Simulation summary

lanthanum tin nitride La3SnN [Pm-3m] | r2SCAN | average volume per atom 26.7 Å³ per atom